Simulation summary

## S substituting for Al at the coincidence interface of NiAl(110) with N-terminated wurtzite AlN(000-1), one solute atom per 0.93 nm², matched at 8:11 surface cells, rotated by 12.4°, AlN strained by 3.7% and -2.7%
r2SCAN results
remark: not checked against measurements; an idealized interface, with no sites tried inside the AlN; a lower, rearranged form isn't counted; the conductor would break within itself first
free-surface segregation energy from a substitutional site in bulk NiAl (negative if bound) (solute on the NiAl fracture surface): -3.43 eV